uncovered (0001) face of cobalt, surface Co atom (bonded to 9 Co, and to C of the adsorbate; level with the adsorbate-free surface's top heavy atom; one of 3 alike) beside the adsorbed product of the step AlMe3 → AlMe2* + Me*, adsorption density 1.19 nm⁻²
functional: RPBE ΔSCF on r2SCAN+rVV10 geometries
remark: its lab check passed, but had no case like this; its calibration, in a metal, may not carry over; the product may have lower forms; about the mean of a spin-split line
core-level Co 2p3/2 binding energy (from the Fermi level, calibrated to one measured line): 778.14 eV